formula, space group, case, functional, remark, B0 [GPa]
Ta2NiMo6, C2/m, -, PET-OMat-S (machine-learned potential), -, 222
yttrium tantalate, Cmc21, -, DFT-r2SCAN, -, 120
NaHgTe, C2/m, -, PET-MAD-S 1.6 (machine-learned potential), doubtful: it relaxed to a cell whose proportions differ from the given one's by over 8%, 11
Cu2SrCaMg2Si2N6, C2, -, MACE-MPA-0+D3(BJ) (machine-learned potential), -, 121
MnCo4Fe4, I4/mmm, -, DFT-PBEsol, doubtful, 173
Ti8AgAuIn6, I4/mmm, -, MACE-MPA-0 (machine-learned potential), -, 98
La2RhAl4Ge2, I4/mmm, -, DFT-PBEsol, -, 86
BaBiPO6, P312, -, SevenNet-0 (machine-learned potential), -, 86
Mg2ScPd9, R-3m, -, MACE-MPA-0 (machine-learned potential), -, 121
Zr2FeIn3, P63/mmc, in the Zr2FeAl3 lattice, DFT-PBEsol, -, 244
Cs2MgPb, Cmcm, -, SOGGA, -, 11
Hf2PdC, Cmcm, -, SevenNet-l3i5 (machine-learned potential), -, 160
Rb2MgHgF6, Fm-3m, -, PBEsol+D3, -, 66
Ta5WMn4, P4/mmm, -, SevenNet-l3i5 (machine-learned potential), -, 259
Ta2NbSiC4, P3m1, -, PET-OMAD-S (machine-learned potential), -, 210
CsTlIn2Cl4, P2/m, on the lattice of RbTlIn2Cl4, PET-OMat-S (machine-learned potential), -, 20
Mg3Hg2Se5, I-4m2, -, MACE-MPA-0 (machine-learned potential), -, 41
SrLuAgSSe2, Cmcm, -, SevenNet-0 (machine-learned potential), -, 52
Hf3Pd4Si4, Immm, -, DFT-r2SCAN, -, 181
MgCdZn2Se4, I-42m, -, MACE-MPA-0 (machine-learned potential), -, 48
Hg2Zn5S7, R3m, -, DFT-PBEsol, -, 71
Hg3Mg5S7Se, P3m1, -, PET-MAD-S 1.6 (machine-learned potential), -, 55
Al5As4P, I-4, -, GFN1-xTB (tight binding), -, 68
Mn4AgAl5, P4/mmm, -, PET-OMat-S (machine-learned potential), -, 126
NaLiSe, Cmme, -, DFT-PBEsol, -, 21
NbIr3Ga2, P4/mmm, external pressure of 5 GPa, SevenNet-l3i5 (machine-learned potential), -, 251
Cd2Zn3STe4, R3m, -, DFT-PBEsol, -, 48
TiV5Mo2, I4/mmm, -, MACE-MPA-0 (machine-learned potential), -, 188
Cd2Zn3S2Se3, Imm2, -, Stillinger-Weber (force field), -, 67
Nb3Cr2Mo4, P-3m1, in the Nb3W2Mo4 lattice, MACE-MPA-0 (machine-learned potential), -, 172
Ni5Au2Sb, I4/mmm, -, DFT-r2SCAN, -, 185
Cu4Al3Sn3, P3m1, -, MACE-MPA-0 (machine-learned potential), -, 74